compound; space group; case; method; cubic forces at classical thermal displacements percent of harmonic; four phonon percent of heat carrying phonons scattering; tunnelling percent of conductivity
EuCl2; Pnma; at 300 K; r2SCAN+rVV10; 20; 17; 22